Q: What does r2SCAN give for AlCa2Ir3Si4 [P-4m2]?
A: The calculated bandgap is 0.00 eV.

Q: What does r2SCAN give for La2CuSbS5 [Cmc21]?
A: The enthalpy of formation is -1.45 eV/atom.

Task: estimate the r2SCAN result for Sc3Ni2RuGa3 [P-62m].
Answer: CIE L* 74, CIE a* -2, yellowness (b*) -5 and CIELAB chroma C* 5

Task: estimate the r²SCAN+rVV10 result for Cl6KTl5 [C2/m].
Answer: [10−1] hole mass 0.57 m₀, [101] hole mass 0.79 m₀ and hole effective mass along the b axis 1.4 m₀

Q: What does r2SCAN give for F5Hg2 [P-1]?
A: The nearest-neighbour bond length d(Hg–F) is 2.08 angstrom.

Task: estimate the r²SCAN+rVV10 result for As2GaK2Na [Ibam].
Answer: C44 11.3 GPa, C55 24.6 GPa and C66 13.9 GPa

Q: What does r2SCAN give for Pd3PtY4 [Pm]?
A: The nearest-neighbour bond length d(Y–Pd) is 2.87 angstrom, the Pd–Pd nearest-neighbor distance is 2.88 angstrom and the nearest-neighbour bond length d(Y–Pt) is 2.89 angstrom.

Task: estimate the r²SCAN + SOC result for C14H30O22S2Zn [P-1].
Answer: VB spin splitting 0.00 meV, valence-band spin-splitting coefficient α 0.00 eV Å, CB spin splitting 0.00 meV and spin-splitting strength α in the conduction band 0.00 eV Å

Q: What does r²SCAN+rVV10 shifted to the HSE06 gap give for AuBaSe3Y [Cmcm]?
A: The calculated blueshift of the absorption onset from the bandgap is 0.32 eV, the E_onset (direct absorption, α = 10/μm) is 3.11 eV, the absorption coefficient at 589 nm from direct transitions is 0.00 per μm and the theoretical maximum power conversion efficiency of a 0.5 μm thick solar cell from direct absorption is 14.0 %.

Q: What does r2SCAN give for Cr3Cu2S8Ti [R-3m]?
A: The Cu 3d partial density of states at the Fermi level per eV per Cu atom is 0.47, the Cr 3d partial density of states at the Fermi level per eV per Cr atom is 0.34, the Ti 3d partial density of states at the Fermi level per eV per Ti atom is 0.19 and the S 3p partial density of states at the Fermi level per eV per S atom is 0.35.

Task: estimate the r2SCAN result for Ti2PdP2 [P63/mmc].
Answer: average atomic basin volume of titanium from Bader analysis 10.4 Å^3, average atomic basin volume of palladium from Bader analysis 16.4 Å^3 and average atomic basin volume of phosphorus from Bader analysis 19.9 Å^3

Task: estimate the r2SCAN result for Cs3Rh2H9 [P63/mmc].
Answer: per-atom electron population of the occupied Cs(5p) states 6.0, VBM-referenced center of mass of the occupied Cs 5p partial DOS -8.05 eV, per-atom electron population of the occupied Rh(4d) states 8.3, VBM-referenced center of mass of the occupied Rh 4d partial DOS -1.61 eV, per-atom electron population of the occupied H(1s) states 1.2 and VBM-referenced center of mass of the occupied H 1s partial DOS -2.76 eV

Q: What does r2SCAN give for Al6Ca2Sr [P6/mmm] (remark: metallic, and in good metals electrons carry most of the heat)?
A: The B/G ratio is 1.20, the compressional wave velocity is 5.91 km/s, the transverse sound velocity is 3.71 km/s, the average acoustic velocity is 4.08 km/s, the Θ_D is 420 K and the amorphous limit of the lattice thermal conductivity is 0.89 W m-1 K-1.

Q: What does r2SCAN give for Al2LiPd [Fm-3m]?
A: The enthalpy of formation is -0.65 eV/atom.

Task: estimate the r²SCAN+rVV10 shifted to the HSE06 gap result for SiH2S [Pmmn].
Answer: refractive index extrapolated to infinite wavelength 1.89, optical dielectric constant 3.57, refractive index n (λ = 589 nm) 1.93, long-wavelength birefringence 0.306, birefringence at a wavelength of 589 nm 0.334 and V_d 31

Q: What does r²SCAN+rVV10 give for Ce2LaRb3Te6 [C2/m]?
A: The net magnetic moment μ is 0.00 μB/atom.

Q: What does r²SCAN+U give for CoMn2O24P6Ti3 [P1]?
A: The C11 is 197 GPa, the C12 is 91.7 GPa, the C13 is 91.0 GPa, the C22 is 207 GPa, the C23 is 92.4 GPa and the C33 is 209 GPa.

Q: What does r²SCAN+U+rVV10 give for Cl4K2V [I4/mmm]?
A: The conduction-band effective mass parallel to the ab plane is 0.88 m₀.

Task: estimate the r²SCAN+rVV10 result for AgBaErSe3 [Cmcm].
Answer: EFG tensor eigenvalue V_zz for Ag 2.21 ×10²¹ V/m², Ag quadrupolar asymmetry parameter η_Q 0.98, EFG tensor eigenvalue V_zz for Ba 0.22 ×10²¹ V/m², Ba quadrupolar asymmetry parameter η_Q 0.43, magnitude of C_Q(Ba) 1.25 MHz and highest Ba NQR frequency 0.643 MHz

Q: What does r2SCAN give for Ga3Hf4Zn [Pmm2]?
A: The CIE L* is 71, the CIE a* is 5, the yellowness (b*) is 11 and the CIELAB chroma C* is 12.

Task: estimate the r2SCAN result for SZr3 [Cmcm].
Answer: bulk modulus B 123 GPa

Q: What does r2SCAN give for CaSi [Pnma]?
A: The ε_1 at 633 nm is 16 and the Im(ε) at 633 nm is 9.3.

Task: estimate the HSE06 result for F6PdSc [P-1].
Answer: calculated bandgap 2.79 eV

Q: What does r2SCAN give for LiGaCl3 [Pnma]?
A: The hydrostatic pressure coefficient of the energy gap is 10.6 meV/GPa, the calculated band gap volume deformation potential is -0.22 eV, the calculated direct-gap volume deformation potential a_V is -0.80 eV and the bulk modulus under hydrostatic loading is 20.8 GPa.